## W2Mo2SSe7 (space group P3m1, #156)
r²SCAN+rVV10 results
calculated lowest direct bandgap: 0.805 eV

## Zr3Nb3SiAs2 (space group P-62m)
PBEsol results
lowest q = 0 optical phonon frequency ν_opt (minus sign if imaginary): -59.81 cm^-1